First-principles data

At the r²SCAN+rVV10 level, TiK2TeS2 (space group No. 63) shows an electron mass (along c) of 0.33 m_e, an electron mass (along a) of 7.5 m_e and an electron mass (along b) of 12 m_e.

At the r²SCAN+rVV10 level, CuAl2Br8 (space group C2/m) shows an electron mass (along b) of 25 m_e.

According to r²SCAN+rVV10, GaAg5Br8 (space group No. 119) has an electron mass (in the ab plane) of 0.43 m_e and an electron mass (along c) of 0.42 m_e.

At the r2SCAN level, AuNaP2 (space group No. 15) shows an electron mass (at 3° from [101]) of 0.25 m_e, an electron mass (at 3° from [10−1]) of 0.42 m_e and an electron mass (along b) of 0.55 m_e.

At the r²SCAN+rVV10 level, MnLaBa2Te5 (space group No. 36) shows an electron mass (along c) of 4.2 m_e, an electron mass (along b) of 5.9 m_e and an electron mass (along a) of 12 m_e.

At the r2SCAN level, TcBa2K3O6 (space group No. 12) shows an electron mass (along b) of 7.8 m_e, an electron mass (normal to the bc plane) of 11 m_e and an electron mass (along c) of 34 m_e.

At the r²SCAN+rVV10 level, Rb2LaScS4 (space group P2/m) shows an electron mass (along b) of 0.60 m_e, an electron mass (normal to the bc plane) of 0.77 m_e and an electron mass (along c) of 1.1 m_e.

According to r2SCAN, Ir2S3O12 (space group No. 148) has an electron mass (in the ab plane) of 4.3 m_e and an electron mass (along c) of 4.5 m_e.

At the r²SCAN+U level, Mn6O7F5 (space group No. 1) shows an electron mass (at 5° from [10−1]) of 5.7 m_e and an electron mass (at 20° from [101]) of 22 m_e.

According to r2SCAN, CsRbCl2O6 (space group No. 15) has an electron mass (at 4° from the normal to the bc plane) of 3.2 m_e, an electron mass (at 4° from c) of 10 m_e and an electron mass (along b) of 17 m_e.

At the r²SCAN+rVV10 level, ThAgFrS3 (space group No. 63) shows an electron mass (along a) of 0.70 m_e, an electron mass (along b) of 2.2 m_e and an electron mass (along c) of 2.9 m_e.

At the r²SCAN+U level, VKCl2F2 (space group No. 65) shows an electron mass (along a) of 7.2 m_e and an electron mass (along b) of 9.8 m_e.